Q: What does r2SCAN-D4//ωB97X-D3(BJ) give for the gas-phase ion-pair formation e⁻ + CrO(OH) → CrO⁺ + OH⁻ + e⁻ (remark: not checked against measurements)?
A: The Eth (thermochemical, 0 K) is 11.37 eV.

Task: estimate the optB88-vdW//rev-vdW-DF2 result for the loss of one H atom from adsorbed CH₃CH₂CH₂CH to the Rh(111) surface, leaving CH₃CH₂CH₂C* and H* (remark: the same calculation in rev-vdW-DF2 missed its lab check).
Answer: reaction barrier measured from the adsorbed reactant 0.05 eV

Q: What does r²SCAN give for heavily doped GaAs (F-43m) with 3.12% substitution of Ga by Cd ([Cd] = 6.9×10²⁰ cm⁻³) (periodic array of neutral dopants, at the undoped r2SCAN lattice, no spin-orbit coupling) (remark: not checked against measurements)?
A: The EV − EF (undoped host with the same number of holes in jellium) is 0.224 eV.

Task: estimate the PBEsol ΔSCF on r2SCAN+rVV10 geometries result for a surface O atom (bonded to Hf, and to Hf of the adsorbate; accepting an H bond from O; level with the adsorbate-free surface's top heavy atom) beside the adsorbed product of the step O-H* + HfCp(NMe2)3 → O-Hf(C5H5)(NMe2)2* + HNMe2 on hydroxylated monoclinic HfO₂(-111) surface (2.3 terminal OH/nm², 2.3 bridging OH/nm²) (coverage 0.76 per nm²) (remark: its lab check passed, but had no case like this; the product may have lower forms).
Answer: O 1s core-level binding energy (CLBE, from the surface's pre-adsorption vacuum level, aligned to one measured peak) 534.90 eV and oxygen 1s core-electron binding energy shift (ΔCEBE) from the same level in the substrate -0.45 eV

Q: What does transition-state theory on r2SCAN+rVV10 (no better than guessing on published processes) give for the initial uptake of RuO4 after the inhibitor butanal (100 Pa; a full layer wherever it stays) on bare Ru(0001) versus amorphous SiO2 with 4.1 OH per nm² (precursor at 10 Pa) (remark: this method missed its lab check on sticking probabilities; first steps on ideal surfaces, not a film's selectivity; one patch of a glass that a learned potential made; the limits are for a further step that takes 1 s or no time; the slab has a lower form; this approach missed its lab check on selectivity)?
A: The lower estimate of log10 of the relative uptake rate, Ru(0001) vs. SiO₂, at T = 150 °C is 11.3, the lower estimate of log10 of the relative uptake rate, Ru(0001) vs. SiO₂, at T = 250 °C is 10.0, the lower estimate of log10 of the relative uptake rate, Ru(0001) vs. SiO₂, at T = 350 °C is 8.9, the maximum log10 ratio of uptake rates, Ru(0001) over SiO₂, at 150 °C (upper bound) is 23.4, the maximum log10 ratio of uptake rates, Ru(0001) over SiO₂, at 250 °C (upper bound) is 22.0 and the maximum log10 ratio of uptake rates, Ru(0001) over SiO₂, at 350 °C (upper bound) is 20.9.

Q: What does rev-vdW-DF2 give for Al(CH₃CH(CH₃)O)Cl* on Al-terminated Al₃Ti(110) (remark: this method missed its lab check)?
A: The formation energy relative to Al(s), CH₄(g), H₂O(g), HCl(g) and H₂(g) is -1.65 eV.

Q: What does transition-state theory on r2SCAN+rVV10 give for MoO2Cl2 adsorbed on a full inhibitor layer of pyrrole (bound by pyrrole + OH* → C4H4N* + H2O; 2.7 per nm²) on amorphous Al₂O₃ surface with an OH density of 7.2 nm⁻² (1.11 nm² cell) (remark: not checked against measurements; one patch of a glass that a learned potential made; the slab has a lower form; with estimated vibrations)?
A: The Arrhenius activation energy Ea,des for desorption of the intact molecule, T = 400 °C is 1.06 eV, the log₁₀ of the Arrhenius prefactor for desorption of the intact molecule, in s⁻¹, at 400 °C is 17.7, the log10 of the molecular desorption rate constant in s⁻¹ at 250 °C is 7.5, the log10 of the molecular desorption rate constant in s⁻¹ at 400 °C is 9.8 and the log10 of the molecular desorption rate constant in s⁻¹ at 550 °C is 11.2.

Task: estimate the LAK on r2SCAN geometries result for an O atom (bonded to 2 In and 3 Zn; 2.58 Å from the defect) at an O vacancy (charge 0; the missing O was bonded to 2 In and 2 Zn; nearest metals Zn at 1.5 Å, In at 1.9 Å, In at 2.4 Å, Zn at 2.6 Å and Zn at 3.0 Å) in indium zinc oxide (amorphous, 1 In per 3 Zn) (remark: such values missed their lab check; a learned potential made the glass; it may ionize in a larger cell; includes a lasting rearrangement of the glass).
Answer: ¹⁷O QCC (C_Q) 1.62 MHz

Task: estimate the DD-PBE0 on HSE06 geometries result for Tc in an interstitial position in diamond cubic Si (charge 0, spin 1/2, about D2d symmetry, nucleus: Si with 4 Si at 2.35 to 2.39 Å and 1 Tc at 2.74 Å, 2.74 Å from the atom with the most spin, mean of 4 alike) (remark: sensitive to the k-mesh; the isotropic part lacks core polarization).
Answer: ²⁹Si a_iso 11.7 MHz and anisotropic ²⁹Si hyperfine constant b (A∥ = a + 2b) -0.38 MHz

Task: estimate the ωB97X-D3(BJ) (ωB97X-V for some structures) result for the gas-phase ligand exchange Ru(Me-amd)2(CO)2 + Al(CH3)3 → Ru(Me-amd)(CH3)(CO)2 + Al(Me-amd)(CH3)2 (Me-amd: N,N'-dimethylacetamidinate).
Answer: reaction entropy ΔSr (298 K, 1 bar) 6.7 J/(mol K) and zero-point energy correction to the reaction enthalpy 5.0 kJ mol⁻¹

Q: What does HSE06 give for a pair made of F in an interstitial position and H in an interstitial position in Ge-I (at the measured lattice, charge 0, C3v symmetry, local vibrational mode: the 3rd highest of 3, a bend or wag of H across its bonds to Ge and Ge, 2-fold degenerate) (remark: the structure may be metastable in r2SCAN)?
A: The harmonic vibrational frequency (64-site supercell, single k-point) is 411 cm⁻¹.

Q: What does PBEsol give for rutile TiO₂ with 4 Ti replaced by Mg and 8 by Ta in a supercell of 12 formula units (lowest arrangement found, stress-free, space group P42/mnm) (remark: not checked against measurements)?
A: The ω_min of the optical phonons at Γ (36-atom cell, nonanalytic term excluded) is 32 cm⁻¹ and the frequency of the highest zone-center optical mode (36 atoms per cell, no LO/TO splitting) is 879 cm⁻¹.

Task: estimate the harmonic transition-state theory on rev-vdW-DF2 result for the reaction Mo(CH2CHCH2)(Cp)* → Mo(Cp)* + CH2CHCH2* on Mo(110) (remark: this method missed its lab check on barriers).
Answer: log10 of the forward rate constant in s⁻¹ at 200 °C 6.8, log10 of the forward rate constant in s⁻¹ at 300 °C 8.0, log10 of the forward rate constant in s⁻¹ at 400 °C 8.7 and log10 of the reverse reaction rate per site in s⁻¹ at unit coverages and 300 °C 5.5

Task: estimate the r2SCAN+rVV10 result for Y-doped polar orthorhombic Hf₀.₅Zr₀.₅O₂ (Pca2₁) with Y on 6.25% of cation sites and charge-compensating vacancies on 1.56% of O sites ((001) film at -3% biaxial strain, one quasi-random Hf15Zr15Y2O63 cell).
Answer: effective coordination number of O 3.4 and average first-shell bond length of O 2.115 angstrom

Q: What does RPBE//rev-vdW-DF2 give for AlH(CH₃)₂F* + RhF₅* → Al(CH₃)₂F* + RhHF₅* on RhAl(110) (Al/Rh termination) (remark: a pose with a barely broken bond is lower; only an estimate, as no saddle converged; further bonds break past the saddle; the top lies below the separated reactants or products)?
A: The E_act vs. separately adsorbed reactants is 1.02 eV.

Q: What does ωB97X-D3(BJ) give for gaseous N2O (name: nitrous oxide)?
A: The N–N separation is 1.116 angstrom, the N–O bond length is 1.181 angstrom and the N-N-O angle is 180 degrees.

Q: What does PBEsol on rescaled r2SCAN geometries (VASP) give for As on C's site at the intrinsic stacking fault on (111) in C (Fd-3m) (charge +1) (remark: not checked against measurements)?
A: The ΔE_seg (site adjacent to the fault plane, nearest position, negative = segregation favored) is -0.438 eV.

Q: What does r2SCAN+rVV10 give for fluorinated rutile SnO2(110), with 4.7 terminal F and 4.7 bridging F per nm², after adsorbing 3.1 HF per nm² (1.29 nm² cell) (remark: a rebuilt layer, which a real surface needn't reach; sensitive to the slab's thickness)?
A: The mean Bader charge before modification of surface O bonded to 1 H of the added atoms is -1.30 e, the post-modification mean Bader charge of surface O bound to 1 added H is -1.27 e, the mean interatomic distance, prior to modification, along the O–Sn back bonds that stay intact, for surface O binding 1 added H is 2.076 angstrom and the mean bond distance from surface O carrying 1 added H to its back-bonded Sn neighbors, intact bonds, after modification is 2.084 angstrom.

Q: What does r²SCAN give for two H trapped at one O vacancy in amorphous Ga–Zn–O with an Ga:Zn cation ratio of 1:5 (mean over sites, Fermi level at the conduction band minimum, against ½O2 and ½H2) (remark: a learned potential made the glass; not checked against measurements)?
A: The E^f (q = +2) is 2.88 eV and the E^f (q = 0) is 3.40 eV.

Q: What does r2SCAN+rVV10 give for Cl₂-adsorbed hydroxylated anatase TiO₂ (001) surface, 4.7 terminal OH groups/nm² (coverage 0.78 per nm², intact) (remark: not checked against measurements; the real surface's reconstruction is left out)?
A: The adsorption energy, negative when adsorption is favourable is -0.35 eV.

Q: What does r²SCAN give for N in an interstitial position in rhombohedral YOF?
A: The nearest-neighbor N-O distance (charge state +3) is 1.30 angstrom and the nearest-neighbor N-O distance (charge state +2) is 1.38 angstrom.

Task: estimate the PBEsol result for a 4-atom cobalt nucleus on the surface of monolayer WS₂ (unreacted with the surface) (remark: the same calculation in r2SCAN+rVV10 missed its lab check).
Answer: energy of the heaped or upright form less the flat-lying form -0.31 eV

Q: What does r2SCAN+rVV10 give for ZrO₂ in the tetragonal P42/nmc structure with Ba replacing 6.25% of the cations, charge-balanced by vacancies on 3.12% of the O sites (stress-free, one quasi-random Zr30Ba2O62 cell) (remark: the tetragonal cell is distorted, and is tetragonal only on average)?
A: The effective coordination number of Ba is 8.2, the average first-shell bond length of Ba is 2.648 angstrom, the effective coordination number of Zr is 6.6, the average first-shell bond length of Zr is 2.148 angstrom, the effective coordination number of O is 3.3 and the average first-shell bond length of O is 2.153 angstrom.

Q: What does r2SCAN+rVV10 give for one H2O molecule in porous methylated silica glass (SiCOH) containing two CH3 groups per three Si (modeled by Si₂₇C₁₈O₄₅H₅₄) (at one cell's lowest site, centred 2.77 Å from the nearest atom of the undisturbed glass, closest contact H to O 2.15 Å, at rest) (remark: the glass is a bond-switching model)?
A: The 7th highest harmonic frequency of the guest (host atoms fixed) is 110 cm⁻¹ and the 8th highest harmonic frequency of the guest (host atoms fixed) is 80 cm⁻¹.

Q: What does r²SCAN give for wz-AlN:Zn,Si with 8.33% Zn and 8.33% Si as percentages of all cation sites ((0001) film at 0% biaxial strain, one quasi-random Al40Zn4Si4N48 cell, uniform polarization reversal through the layered hexagonal structure) (remark: not checked against measurements)?
A: The switching barrier Eb is 460.1 meV per formula unit, the energy difference between the reversed and initial states at fixed dopant positions is 0.7 meV per formula unit and the half the switched polarization along c is 136.2 μC/cm2.

Q: What does HSE06 give for V_O near the a-Al₂O₃/a-InGa₃Zn₂O₈ interface (0.7 Å into the amorphous Al2O3 from interface 1, at a site bonded to 3 Al, Fermi level at the VBM of amorphous InGa3Zn2O8, against O2 molecules) (remark: one site in one model; a lower structure may be missing; not checked against measurements)?
A: The defect formation energy E_f for q = +2 is -1.48 eV.

Task: estimate the ωB97M-V//ωB97X-D3(BJ) result for the gas-phase dissociation Mo(NMe2)2⁻ → Mo(NMe2) + NMe2⁻ (remark: not checked against measurements).
Answer: 0 K dissociation energy 3.24 eV

Task: estimate the HISS result for N on O's site in amorphous In-Ga-Zn oxide (In:Ga:Zn = 2:1:3) (at an O site originally bonded to Ga at 1.86 Å, Zn at 1.99 Å, Zn at 2.07 Å, In at 2.24 Å) (remark: a learned potential made the glass; not checked against measurements, and a related check on crystals missed; a single hole may be bound too weakly; one site in one model).
Answer: transition level ε(1+/0) measured down from the CBM 1.48 eV, transition level ε(0/1-) measured down from the CBM 1.85 eV, transition level ε(1+/0) measured from the VBM 1.67 eV and transition level ε(0/1-) measured from the VBM 1.30 eV

Task: estimate the r²SCAN result for Ag solute in the Σ19 (331)/[1-10] symmetrical tilt grain boundary of fcc Cu (substituting for Cu 3.3 Å from the boundary plane, one solute atom per 1.11 nm²) (remark: this method missed its lab check).
Answer: segregation energy ΔE_seg from a bulk Cu substitutional site (negative if bound) -0.09 eV

Q: What does rev-vdW-DF2 + harmonic transition-state theory give for N in-diffusion at Al/Ni-terminated NiAl(110) (1.4 N atoms/nm², from its most stable site up to 2.15 Å deep to that 2.15 to 4.3 Å deep) (remark: not checked against measurements)?
A: The log10 k (k in s⁻¹) at 200 °C is 2.3, the log10 k (k in s⁻¹) at 300 °C is 4.2 and the log10 k (k in s⁻¹) at 400 °C is 5.5.

Q: What does LAK on r2SCAN geometries give for an In atom (neighbours O at 2.05, 2.11, 2.17, 2.21 and 2.25 Å; nearest metal Zn at 3.09 Å; 4.68 Å from the defect) at an O vacancy (charge +1; the missing O was bonded to 2 In, 1 Ga and 1 Zn; nearest metals In at 1.7 Å, In at 1.9 Å, Ga at 2.2 Å, Zn at 3.0 Å and Ga at 3.4 Å) in amorphous In-Ga-Zn oxide (In:Ga:Zn = 3:1:2) (remark: not checked against measurements; a learned potential made the glass; it may ionize in a larger cell; the isotropic part lacks core polarization; this form is never the stable one in HSE06)?
A: The ¹¹⁵In isotropic hyperfine coupling constant is 51.5 MHz, the ¹¹⁵In HFCC (smallest-magnitude principal component) is 50.5 MHz, the intermediate-magnitude principal value of the ¹¹⁵In hyperfine tensor is 50.8 MHz and the largest-magnitude principal value of the ¹¹⁵In hyperfine tensor is 53.1 MHz.

Task: estimate the transition-state theory on optB88-vdW//r2SCAN+rVV10 (no better than guessing on published processes) result for the initial uptake of tricarbonyl(trimethylenemethane)ruthenium after the inhibitor 1-hexyne (100 Pa; a full layer wherever it stays) on clean TiN(100) vs. amorphous Si₃N₄ (4.3 NH₂/nm², 4.3 NH/nm²) (precursor at 10 Pa) (remark: r2SCAN+rVV10 missed its lab check on sticking probabilities; first steps on ideal surfaces, not a film's selectivity; one patch of a glass that a learned potential made; the limits are for a further step that takes 1 s or no time; the slab has a lower form; this approach missed its lab check on selectivity; uptake on TiN(100) is rough).
Answer: log₁₀ of uptake rate on TiN(100) over Si₃N₄ (lower limit, 150 °C) -27.0, log₁₀ of uptake rate on TiN(100) over Si₃N₄ (lower limit, 250 °C) -24.4, log₁₀ of uptake rate on TiN(100) over Si₃N₄ (lower limit, 350 °C) -22.5, upper-bound log10 uptake-rate ratio TiN(100)/Si₃N₄ at 150 °C -21.0, upper-bound log10 uptake-rate ratio TiN(100)/Si₃N₄ at 250 °C -15.9 and upper-bound log10 uptake-rate ratio TiN(100)/Si₃N₄ at 350 °C -13.7